DFT results

According to PBE0-D3(BJ), the gas-phase reaction NbBr4 → NbBr3 + Br has a d(Nb-Br) to the leaving ligand in the reactant of 2.410 Å, a total Wiberg-Mayer bond order to the dissociating ligand of 1.09, a relaxed bond stiffness (inverse compliance) of the bond being cleaved of 227 N/m, a q_Bader(leaving ligand) in the reactant of -0.48 e and a bond snapping energy (electronic, unrelaxed fragments) of 384 kJ mol⁻¹.

According to PBE0-D3(BJ), the gas-phase reaction NbBr2 → NbBr + Br has a d(Nb-Br) to the leaving ligand in the reactant of 2.436 Å, a total Wiberg-Mayer bond order to the dissociating ligand of 1.01, a relaxed bond stiffness (inverse compliance) of the bond being cleaved of 199 N/m, a q_Bader(leaving ligand) in the reactant of -0.59 e and a bond snapping energy (electronic, unrelaxed fragments) of 432 kJ mol⁻¹.